Q: What does r2SCAN give for the Fe₃VScLu (2 1 1) surface [No. 198]?
A: The E_surf is 2.0 J/m2.

Q: What does r2SCAN+U give for Fe₄SrO₇ [No. 163]?
A: The D_calc is 4.53 g/cm^3 and the ΔE vs. competing phases is 11 meV per atom.

Q: What does r2SCAN give for NaSrCaF5 [P212121]?
A: The formation energy per atom is -3.9 eV atom⁻¹.

Task: estimate the r2SCAN result for Al₄LaSi₃ [No. 2].
Answer: D_calc 3.17 g/cm^3, ΔE vs. competing phases 81 meV per atom, cohesive energy 4.24 eV atom⁻¹ and electronic DOS g(E_F) 0.21 per eV per atom

Task: estimate the r2SCAN result for Sc₃ZnCu₂Sr₃F₁₈ [No. 2] (spin polarisation off).
Answer: formation energy per atom -3.6 eV atom⁻¹

Q: What does a test of r2SCAN+U's magnetic order (no splitting calculated) give for Ti₅Cr₄Si₃O₂₀ [No. 1] (remark: not an altermagnet)?
A: The mean AM spin splitting at the HSE06 level is 0.000 eV.

Q: What does r2SCAN give for pyrochlore Os₂Hg₂O₇?
A: The formation energy per atom is -0.9 eV atom⁻¹.

Task: estimate the r2SCAN+rVV10 result for Ta₆P [No. 63] (spin polarisation off).
Answer: theoretical band gap 0.0 eV